Computed values

crystal, space group, system, theory, result
Sc4AgHg2In, R-3m, on the lattice of Sc4AgZn2In, DFT (r2SCAN), average nearest-neighbor distance ⟨d_NN⟩ 2.905 Å; average nearest-neighbor distance at the 14-coordinate Hg site 3.157 Å
ordered Mg₀.₅Cd₀.₅SnO₂, Cmmm, at the lattice parameters of MgCdZn₂O₄, DFT (r2SCAN), average nearest-neighbor distance ⟨d_NN⟩ 2.078 Å; average nearest-neighbor distance at the 6-coordinate Sn site 2.205 Å
W5Al2C3, R-3m, "-4.5% biaxial strain in the (11-20) plane, other dimensions held", DFT (r2SCAN), average nearest-neighbor distance ⟨d_NN⟩ 2.180 Å; minimum first-shell distance around C 2.049 Å; maximum distance from C to its first-shell neighbors 2.147 Å
MgLa3N, Pmmm, "-3% biaxial strain in the (010) plane, other dimensions held", DFT (r2SCAN), average nearest-neighbor distance ⟨d_NN⟩ 2.739 Å; minimum first-shell distance around N 2.516 Å; maximum distance from N to its first-shell neighbors 2.585 Å
PtS₃SnTe, P3m1, "uniaxial ε_[112̄0] = +1.6%, ε_⊥ = 0", r2SCAN+rVV10, average nearest-neighbor distance ⟨d_NN⟩ 2.554 Å; minimum first-shell distance around Pt 2.422 Å; maximum distance from Pt to its first-shell neighbors 2.439 Å
Ge₄Pb₅Si₇, Pm, under +1.8% shear between [010] and [001], DFT (r2SCAN), average nearest-neighbor distance ⟨d_NN⟩ 2.505 Å; minimum first-shell distance around Pb 2.596 Å; maximum distance from Pb to its first-shell neighbors 3.517 Å
B20 NiSi, -, under +1.5% shear between [001] and [110], DFT (r2SCAN), average nearest-neighbor distance ⟨d_NN⟩ 2.334 Å; minimum first-shell distance around Ni 2.324 Å; maximum distance from Ni to its first-shell neighbors 2.427 Å
BaPtCdGa2, I-4m2, on the lattice of BaPtZnGa2, DFT (r2SCAN), average nearest-neighbor distance ⟨d_NN⟩ 2.795 Å; average nearest-neighbor distance at the 4-coordinate Cd site 2.623 Å
F₆NiRu, P312, "uniaxial ε_[11̄00] = -3%, ε_⊥ = 0", DFT (r2SCAN), average nearest-neighbor distance ⟨d_NN⟩ 1.934 Å; minimum first-shell distance around Ru 1.929 Å; maximum distance from Ru to its first-shell neighbors 1.930 Å
C₆H₈N₁₀O₁₀, P1̄, "biaxially strained by +1% in the (001) plane, cell otherwise fixed", HSE06+D3, average nearest-neighbor distance ⟨d_NN⟩ 1.203 Å; minimum first-shell distance around H 1.022 Å; maximum distance from H to its first-shell neighbors 1.028 Å
chalcopyrite-type GeP₂Zn, -, "biaxially strained by -1.5% in the (110) plane, cell otherwise fixed", hybrid DFT (HSE06), average nearest-neighbor distance ⟨d_NN⟩ 2.316 Å; minimum first-shell distance around Ge 2.305 Å; maximum distance from Ge to its first-shell neighbors 2.313 Å
SiBi4Se7, P-3m1, "-4.5% biaxial strain in the (0001) plane, other dimensions held", r2SCAN+rVV10, average nearest-neighbor distance ⟨d_NN⟩ 2.791 Å; minimum first-shell distance around Si 2.692 Å; maximum distance from Si to its first-shell neighbors 2.692 Å